Simulation summary

r2SCAN+U predicts that Sr3Fe2O5 [Immm, no. 71] has an electron mass (along a) of 0.24 m_e and an electron mass (along b) of 0.75 m_e.

r2SCAN+rVV10 gives AgGaSe2 [P-4m2, no. 115] an electron mass (in the ab plane) of 0.071 m_e and an electron mass (along c) of 0.14 m_e.

r2SCAN gives Na3Ac2(BO3)3 [Amm2] an electron mass (along a) of 0.49 m_e, an electron mass (along c) of 0.52 m_e and an electron mass (along b) of 0.60 m_e.

r2SCAN+rVV10 predicts that RbCd2ScBr8 [C2/m, no. 12] has an electron mass (along b) of 0.77 m_e, an electron mass (along a) of 1.2 m_e and an electron mass (normal to the ab plane) of 14 m_e.

r2SCAN+rVV10 predicts that Cs2TlIBr2 [I4/mmm, no. 139] has an electron mass (in the ab plane) of 0.26 m_e.

r2SCAN+rVV10 predicts that Rb2NaTlP2 [Ibam, no. 72] has an electron mass (along c) of 0.22 m_e, an electron mass (along a) of 0.27 m_e and an electron mass (along b) of 0.33 m_e.

r2SCAN gives Be(OH)2 [P41212] an electron mass (in the ab plane) of 0.54 m_e and an electron mass (along c) of 0.50 m_e.

r2SCAN+rVV10 predicts that In2SnTe [I-42d, no. 122] has an electron mass (in the ab plane) of 0.020 m_e and an electron mass (along c) of 0.018 m_e.

r2SCAN+rVV10 predicts that Bi4As2S3 [P-3m1, no. 164] has an electron mass (in the ab plane) of 0.092 m_e.

r2SCAN+U gives Sr2GaMoO6 [P21/c] an electron mass (along b) of 1.1 m_e, an electron mass (along a) of 1.3 m_e and an electron mass (normal to the ab plane) of 16 m_e.

r2SCAN+rVV10 gives KIn2Sn2Cl7 [Imm2, no. 44] an electron mass (along c) of 0.91 m_e, an electron mass (along a) of 2.2 m_e and an electron mass (along b) of 2.2 m_e.

r2SCAN+U gives Fe2Mo2O7(SeO3)2·H2O [C2/c, no. 15] an electron mass (at 17° from a) of 26 m_e, an electron mass (along b) of 32 m_e and an electron mass (at 17° from the normal to the ab plane) of 34 m_e.

r2SCAN gives CuSeO4 [C222_1, no. 20] an electron mass (along c) of 5.1 m_e, an electron mass (along b) of 14 m_e and an electron mass (along a) of 14 m_e.

r2SCAN+rVV10 gives KCuSeBr6 [C2, no. 5] an electron mass (along b) of 1.6 m_e, an electron mass (along [10−1]) of 2.1 m_e and an electron mass (at 4° from [101]) of 5.5 m_e.

r2SCAN+rVV10 gives HTeO3 [Pna2_1, no. 33] an electron mass (along c) of 2.2 m_e, an electron mass (along a) of 16 m_e and an electron mass (along b) of 23 m_e.

r2SCAN predicts that EuTiO3Cl [C2/m, no. 12] has an electron mass (along b) of 3.8 m_e, an electron mass (at 15° from a) of 8.3 m_e and an electron mass (at 15° from the normal to the ab plane) of 23 m_e.